Calculated properties

TlInB<sub>2</sub>O<sub>6</sub> (space group R-3); HSE06@PBE; theoretical band gap: 3.19 eV
Pb<sub>2</sub>Zn<sub>3</sub>S<sub>2</sub>Se<sub>3</sub> (space group Imm2); B3LYP; theoretical band gap: 1.23 eV
HfSnO4 (space group P4/nmm); LAK; theoretical band gap: 2.20 eV
TaW<sub>2</sub>Ag (space group Fm-3m); DFT-HSE06; theoretical band gap: 0.00 eV
UAgCu4 (space group F-43m); LDA+U (remark: not the ground state); theoretical band gap: 0.00 eV [observed: band gap = 0 eV (a metal, no gap)]
C<sub>8</sub>H<sub>12</sub>S<sub>4</sub> (space group P-1), under an applied pressure of 1 GPa; DD-RSH-CAM; theoretical band gap: 4.08 eV
CoPSe<sub>4</sub> (space group C2/m); vdW-DF-C09; theoretical band gap: 0.35 eV
C<sub>10</sub>H<sub>10</sub>F<sub>6</sub>IN<sub>2</sub>P (space group C2/m), (100) plane strained biaxially by -1%; HSE06+D3(BJ); theoretical band gap: 4.70 eV
CdGa<sub>2</sub>PbAs<sub>4</sub> (space group I-42m); DFT (LDA); theoretical band gap: 0.00 eV
Co4Al3Ge (space group Pmmm), -1% uniaxial strain along [001]; DFT-PBEsol; theoretical band gap: 0.00 eV
Ru<sub>2</sub>BC (space group P-6m2); DFT-r2SCAN; theoretical band gap: 0.00 eV
ScTaS4 (space group P2/m), +0.8% biaxial strain in the (100) plane; HSE06+D3; theoretical band gap: 0.84 eV
cotunnite-type CaH<sub>2</sub> (space group Pnma); DFT-PBEsol; theoretical band gap: 2.81 eV
CS<sub>14</sub> (space group R-3m), under an applied pressure of 1 GPa; TM; theoretical band gap: 2.57 eV
Ti4Pd3Pt (space group Fmm2); DFT (LDA); theoretical band gap: 0.00 eV
Pb<sub>2</sub>CdO<sub>3</sub> (space group I4/mmm); DFT-r2SCAN; theoretical band gap: 1.56 eV